Calculated properties

Within HSE06-D3(BJ)//r²SCAN+rVV10, a neutral S atom on N's site in clean InN(10-10) (1.61 nm² cell) (remark: r2SCAN+rVV10 missed its lab check; its electronic state is in doubt; may include the trapping of the dopant's carrier) is found to have an E_seg (layer 6 → top layer), negative if favorable of -1.52 eV, an E_seg (layer 6 → layer 2), negative if favorable of 0.15 eV, a ΔE_seg(L6→L3), negative for favourable segregation of -0.48 eV and a segregation energy from the sixth to the fourth atomic layer, negative if favourable of 0.03 eV.

A gold atom occupying a magnesium lattice site in MgO (charge 0, spin 1/2, about D4h symmetry, nucleus: Mg with 6 O at 2.09 to 2.12 Å, 2.99 Å from the atom with the most spin, mean of 4 alike) was studied in r²SCAN on HSE06 geometries, where its ²⁵Mg NQCC equals 1.44 MHz and its atomic spin population (Voronoi partitioning) equals -0.003 electrons.

Within rev-vdW-DF2, CH2CCH2(ads) on CH3C-precovered Ir(111) with a CH3C areal density of 6.2 × 10^14 cm⁻² (lateral cell area: 1.61 nm²) (remark: this method missed its lab check on clean surfaces) is found to have a ΔE_ads (negative for stable adsorption) of -1.76 eV.

Within transition-state theory on HSE06-D3(BJ)//r²SCAN+rVV10 with a CCSD(T) cluster correction, the reaction Si-H* + SiH3(NSi2H6) → Si-NSi2H6* + SiH4 (ligand's swap with surface hydrogen) on 2×1-reconstructed Si(100) surface with each dimer atom capped by a single hydrogen atom (lateral cell size 1.18 nm²) (remark: not checked against measurements) is found to have a lg(r/s⁻¹) per vacant site for reaction from the gas phase at 100 °C and 1 Torr of -17.9, a lg(r/s⁻¹) per vacant site for reaction from the gas phase at 200 °C and 1 Torr of -14.3, a lg(r/s⁻¹) per vacant site for reaction from the gas phase at 300 °C and 1 Torr of -12.0, a lg(r/s⁻¹) per vacant site for reaction from the gas phase at 400 °C and 1 Torr of -10.3, a log10 of the rate constant (s⁻¹) for reaction from the adsorbed state at 100 °C of -13.0 and a log10 of the rate constant (s⁻¹) for reaction from the adsorbed state at 200 °C of -7.9.

orthorhombic antipolar HfO2 (space group No. 61, Pbca) containing yttrium on 6.25% of its cation sites and charge-balancing oxygen vacancies on 1.56% of its O sites (in-plane cell vectors of the polar phase's (001) plane scaled by +2% biaxial strain, own orientation of lowest energy, one special quasi-random Hf30Y2O63 cell) was studied in HSE06 on r²SCAN+rVV10 geometries (remark: not checked against measurements), where its computed band gap (counting any defect levels) equals 5.5 eV.

Si-doped tetragonal Hf0.75Zr0.25O2 (P42/nmc) with 6.25% of the cation sites substituted (zero stress, one Hf23Zr7Si2O64 special quasirandom structure (SQS)) was studied in r²SCAN+rVV10 (remark: the tetragonal cell is distorted, and is tetragonal only on average; the cell is held, and may deform if free), where its effective polar vibrational mode frequency equals 215 cm⁻¹.

Within optB88-vdW//rev-vdW-DF2, the decomposition of TaBr5* to TaBr4* + Br* over silicon-terminated TaSi2(10-12) with preadsorbed iodine (6.5 atoms/nm²) (lateral cell area: 1.53 nm²) (remark: the same calculation in rev-vdW-DF2 missed its lab check on clean surfaces' barriers; the surface itself rearranges; an adsorbed state may be short-lived; the layer rearranges into a higher form than its reference, and a lower one may exist; the search may have missed a lower arrangement of the layer; only an estimate, as no saddle converged) is found to have a barrier height from the adsorbed reactant to the transition state of 1.62 eV.

Within LDA + Landauer transport, Mn at the (114)[1-10] Σ9 STGB of fcc Cu (replacing Cu, 0.92 solute atoms per nm²) (remark: the same calculation in r2SCAN missed its lab check on pure metals' clean boundaries; a lower structure may exist; what a magnetic solute adds depends strongly on the functional; may not be converged) is found to have a ΔRA relative to the clean boundary of 0.044 fΩ m², a resistance–area product (RA) of 0.159 fΩ m², a 1 − T̄ (T̄ = mean electron transmission probability) of 15.3 % and an area-normalised Landauer conductance, G/A of 0.9627 ×10¹⁵ S/m².

A pair made of hydrogen at an interstitial site and an oxygen vacancy defect in α-quartz SiO2 [P3221, trigonal] (total spin moment of 0 μB in the +1 charge state and 1 μB in the 0 charge state) was studied in HISS (remark: one charge is never the lowest (negative U); other motions may carry the capture; one vibration describes it poorly; from an extrapolated curve; such barriers missed their lab check, and real ones can be far lower), where its Marcus barrier for hole capture in charge state 0 equals 0.39 eV.

Within rev-vdW-DF2, an ordered monolayer of the amine C4H11N (R-NH2 → RNH2*, R = butyl) on clean aluminum (111) surface (areal density 3.63 nm⁻², 1-molecule supercell) (remark: not checked against measurements) is found to have a WF of the uncoated surface of 4.25 eV.

Within ωB97M-V/C-PCM//B3LYP-D4, aqueous-phase scission of the yttrium–oxygen bond in YCl2(H2O)-OY(OH)2(H2O) (a molecular model for Y2O3) by the F⁻ ion (3 additional explicit waters, etchant concentration 1 mol L⁻¹, via initial coordination of the entering ligand to the metal, not the lowest route located) (remark: this method missed its lab check; the metal has fewer neighbors than in many solids, so may react far more easily than its film; the metal may hold too few waters; ωB97M-V's barriers on metals are below measured ones; forms with a further bridge, which can be much lower, were left out) is found to have a Gibbs energy of activation at 25 °C taken as the largest increase from the reactants or any preceding minimum of 85.3 kJ mol⁻¹.

Within r²SCAN+rVV10, a gain peak (mostly the bend of OH bonded to Ga and In) in the infrared difference spectrum (after less before, reacting groups only, field normal to the surface, 20 cm-1 line width) of the step O-AlCl2* + H2O → O-AlCl(OH)* + HCl (earlier: AlCl3 monomer binds at O-H and loses Cl as HCl) on amorphous InGaZnO4 with 6.9 OH/nm² (A_cell = 1.2 nm²) (remark: not checked against measurements; one small patch, and a learned potential made the glass; noisy force constants; the product may have lower forms) is found to have an infrared intensity per cell of a single line as high as the gain peak of 7.2 km/mol.

[Ir(SO4)(H2O)5]+ (solvent: water) (octahedral, singlet, ligand bound by 1 sulfuryl O; ligand, in any protonation state: sulfate) was studied in ωB97M-V/SMD//B3LYP-D4 with 12 explicit outer waters, where its sum of IAO charges on the outer-shell water molecules equals 0.55 e.

interstitial B at the metastable form of the Σ5 (310)[001] symmetric tilt grain boundary in θ-CuAl2 (one solute atom per 0.91 nm²) was studied in GGA-PBEsol (remark: not checked against measurements; on the faces it's nearly two separate defects; the fracture surfaces are metastable), where its solute-induced change in the work of separation per solute atom in the Rice-Wang model, lowest-energy site on either fracture surface (negative = embrittling) equals -0.02 eV.

the decomposition of SiH2I2* to SiHI2* + H* over silicon-terminated tetragonal WSi2(112) with preadsorbed chlorine (8.0 atoms/nm²) (lateral cell area: 1.24 nm²) was studied in RPBE//rev-vdW-DF2 (remark: the surface itself rearranges; the layer rearranges into a lower form than its reference; the layer has a lower arrangement that the search missed; counts from the reactant's rearranged layer; the top may be too high, as its layer is in a higher form than the reactant's; may include a further rebuilding of the surface; no saddle was found on the path), where its highest energy on the proposed pathway, referenced to products adsorbed on separate slabs equals 0.26 eV.

interstitial C near the interface between nitrided SiO2 and the polar faces of 4H-SiC (0.6 Å into the amorphous SiO2 from interface 2, the C face, (000-1), of 4H-SiC against nitrided SiO2, bonded to 1 C + 3 Si at charge +2, bonded to 1 C + 2 Si at charge -4) was studied in HSE06 hybrid DFT (remark: one site in one model; a metastable level; its depth differs with its charge; this method missed its lab check), where its vertical (+2 → +1) level relative to the valence band maximum of 4H-SiC equals 2.12 eV, its lattice relaxation energy following the vertical +2 → +1 transition equals 1.63 eV and its offset ΔQ of the potential energy minima in the configuration coordinate diagram, +2/+1 equals 2.7 amu^½ Å.

An O atom (neighbours Ga at 1.84 Å (which has 4 O), Ga at 2.08 Å (5 O), Ga at 2.18 Å (5 O), In at 2.23 Å (6 O)) in amorphous In-Ga oxide (In:Ga = 1:1) (defect-free, quenched sample 8, 1 eV broadening, energy scale calibrated to ZnO's measured peak) was studied in LAK with a full core hole on r²SCAN geometries (remark: such values missed their lab check; a learned potential made the glass), where its O K-edge XANES onset energy at σ = 0.25 Mb equals 532.10 eV, its centroid energy of the O K-edge absorption spectrum between 528 and 548 eV equals 538.68 eV, its O K-edge XANES peak energy (peak 1 of 2) equals 534.6 eV and its O K-edge XAS peak position (peak 2 of 2) equals 540.1 eV.

Within B3LYP-D4/C-PCM, the first intermediate in the aqueous cleavage of the Si-O bond of SiF3-OSiH3 (a cluster model of SiO2) by acid hydrolysis with H3O⁺ (2 further explicit waters, etchant at 1 mol/L, associative path; at this point: adduct) is found to have a d(Si–O) for the bond to the leaving group of 1.657 angstrom.

a single W adatom on bare WC(0001), ending in W was studied in transition-state theory on r²SCAN+rVV10 (remark: this method missed its lab check on barriers), where its adatom hop rate per path along the easy diffusion direction at 25 °C equals 8400 s⁻¹, its adatom hop rate per path along the easy diffusion direction at 100 °C equals 400000 s⁻¹, its adatom hop rate per path along the easy diffusion direction at 250 °C equals 3.3e+07 s⁻¹ and its adatom hop rate per path along the easy diffusion direction at 400 °C equals 3.8e+08 s⁻¹.

Within r2SCAN meta-GGA, an In atom (bonded to 5 O; to 6 O without the defect; 2.46 Å from the defect) at an O vacancy holding one H (charge +1; as H on metal; the missing O was bonded to 3 In and 1 Zn; nearest metals In at 2.2 Å, In at 2.5 Å, Zn at 2.5 Å, In at 2.5 Å and In at 3.0 Å) in amorphous In-Ga-Zn oxide (In:Ga:Zn = 1:3:6) (remark: not checked against measurements; a learned potential made the glass; without the cell's charged background, about 0.2 eV higher per unit of positive charge; with the core hole its sign may differ) is found to have an initial-state In 1s core-level binding energy shift relative to the In average in the defect-free film of 0.12 eV and an initial-state In 1s core-level binding energy shift relative to the same atom in the defect-free structure of 0.39 eV.

the abstraction reaction ReF6 + CH3 → ReF5 + CH3F in the gas phase was studied in ωB97X-D3(BJ), where its distance between the Re and F atoms of the reacting bond in the first reactant equals 1.82 angstrom, its BO_Mayer(Re–F) of the reacting bond in reactant 1 equals 1.07 and its Re Hirshfeld charge (first reactant) equals 0.92 e.

Within HSE06 hybrid DFT, Ta on S's site in free-standing monolayer 2H-MoS2 is found to have a q at EF = E_VBM + Eg/2 of 1 e, a highest accessible stable charge state q of 1 e and a stable charge state, min. of 0.00 e.

a near-interface O vacancy with F incorporated in an amorphous Al2O3/bixbyite In2O3(001) stack (within non-crystalline Al2O3, 0.0 Å from interface no. 2) was studied in HISS (remark: one site in one model; the defect moves or rebonds away from this site; not checked against measurements), where its energy gain on capture of a neutral F atom from vacuum (Fermi level at the CBM of In2O3 in the bixbyite structure, positive if exothermic) equals 5.72 eV.

interstitial O in amorphous In-Ga-Zn oxide (In:Ga:Zn = 5:1:3) (at a site where it rests at charge 0 as a peroxide ion, with O bonded to Zn at 2.03 Å, In at 2.18 Å, In at 2.65 Å, and O bonded to In at 2.10 Å, In at 2.16 Å, Fermi level at the conduction band minimum, against ½O2) was studied in HISS (remark: a learned potential made the glass; not checked against measurements, and a related check on crystals missed; a single hole may be bound too weakly; one site in one model), where its energy required to form the defect in charge state -1 equals 0.09 eV.

An N atom (bonded to 2 H and C, and to Ti of the surface) of intact adsorbed aniline on bare anatase TiO2(101) (coverage 0.86 per nm²) was studied in HSE06 ΔSCF on r²SCAN+rVV10 geometries, where its N 1s binding energy (referenced to the vacuum level of the adsorbate-free surface, calibrated to one measured line) equals 405.78 eV.

Ge [P63/mmc, hexagonal] (hexagonal-diamond structure, in tension along [10-10], other stresses relaxed) was studied in r2SCAN meta-GGA, where its volume change at 15% tensile strain equals 10.4 %, its volume change at 17.5% tensile strain equals 11.6 %, its volume change at 20% tensile strain equals 12.6 %, its volume change at 22.5% tensile strain equals 13.3 % and its volume change at 25% tensile strain equals 13.7 %.

Within PW6B95-D3(BJ)//ωB97X-D3(BJ), gas-phase ligand exchange between Sc(CH3)2Br and Al(CH3)3 to form Sc(CH3)3 and Al(CH3)2Br (remark: not checked against measurements) is found to have a molar reaction enthalpy ΔrH at T = 298 K of 70.2 kJ mol⁻¹.

a shorted capacitor of polar (Pca21) Hf0.5Zr0.5O2 (001) on Ti-ended TiN(111) and under Mo(110) (8 cation planes thick, ordered alloy, rock-salt TiN and bcc Mo strained to fit the film, abrupt single-domain model, polarization counted from cubic fluorite, polarized toward the top interface) was studied in PBEsol on r²SCAN+rVV10 geometries (remark: not checked against measurements), where its electric field in the film perpendicular to the interfaces (positive in the polarisation direction) equals 3.1 MV/cm.

gaseous Nb(O)Me2 (name: dimethyloxoniobium) was studied in G0W0@ωB97X-D3(BJ)//ωB97X-D3(BJ) (remark: not checked against measurements), where its EB of occupied level 1 (numbered from the HOMO, degenerate levels grouped) equals 7.7 eV, its EB of occupied level 2 (numbered from the HOMO, degenerate levels grouped) equals 10.0 eV, its EB of occupied level 3 (numbered from the HOMO, degenerate levels grouped) equals 10.4 eV, its EB of occupied level 4 (numbered from the HOMO, degenerate levels grouped) equals 12.1 eV, its EB of occupied level 5 (numbered from the HOMO, degenerate levels grouped) equals 12.1 eV and its EB of occupied level 6 (numbered from the HOMO, degenerate levels grouped) equals 12.2 eV.

An O atom (bonded to 1 In and 3 Zn; 3.36 Å from the defect) at interstitial H (charge +1; as a hydroxyl; nearest metals Zn at 2.3 Å, Zn at 2.5 Å, Zn at 2.5 Å, Zn at 2.5 Å and In at 2.6 Å) in amorphous indium zinc oxide with an atomic In:Zn ratio of 1:3 was studied in r2SCAN meta-GGA (remark: such values missed their lab check; a learned potential made the glass), where its ¹⁷O quadrupolar coupling constant C_Q equals 3.56 MHz and its asymmetry parameter η of the electric field gradient tensor equals 0.64.

a lone Pd adatom at a square-microfaceted A step on Ti(0001) was studied in r²SCAN+rVV10, where its ΔE(terrace → step foot) equals -0.653 eV.

an O vacancy in amorphous In-Sn oxide (In:Sn = 5:1) was studied in HISS (remark: a learned potential made the glass; not checked against measurements; some of its traps are shallow in r2SCAN, and may ionise in a larger cell; leaves out sites that trap nothing; at some sites another trap is over 1 eV lower), where its spread (1σ) of the +2/0 defect transition level over sites equals 0.50 eV, its σ[ε(+2/0)] over sites, any downhill hops included for each charge state equals 0.42 eV and its inter-site standard deviation of the ε(+2/0) transition level, same-site charge states equals 0.56 eV.